First-principles data

1. C40 TaSi2 (P6222), (0001) surface, 6.6 Å film: DFT (PBE) average DOS within approximately ±0.2 eV of the Fermi level 0.885 states/eV per atom
2. AlCu (#12), (100)-oriented surface, thickness t = 7.6 Å: DFT (PBEsol) average DOS within approximately ±0.2 eV of the Fermi level 0.428 states/eV per atom
3. RuCoSi₂ (#4), (100)-oriented surface, thickness t = 9.1 Å: DFT (PBEsol) average DOS within approximately ±0.2 eV of the Fermi level 0.479 states/eV per atom
4. AuCu₃Sn₄ (#164), (101̄0)-oriented surface, thickness t = 11.0 Å: DFT (PBE) average DOS within approximately ±0.2 eV of the Fermi level 0.471 states/eV per atom
5. HoBi (#225), (001)-oriented surface, thickness t = 6.3 Å: PBE+U (remark: doubtful: the cell isn't fully relaxed) average DOS within approximately ±0.2 eV of the Fermi level 0.804 states/eV per atom, spin polarization ratio near the Fermi energy -69.47 %, largest local spin magnetic moment μ_spin 3.851 μ_B
6. NiGa₂Se₄ (#121): DFT (PBE) average DOS within approximately ±0.2 eV of the Fermi level 0.605 states/eV per atom, spin polarization ratio near the Fermi energy -65.44 %, largest local spin magnetic moment μ_spin 1.076 μ_B
7. AgAl (P-6m2), (11-20) surface, 10.4 Å film: LDA (VWN) (remark: doubtful) average DOS within approximately ±0.2 eV of the Fermi level 0.295 states/eV per atom
8. rock-salt ScP: rSCAN average DOS within approximately ±0.2 eV of the Fermi level 0.107 states/eV per atom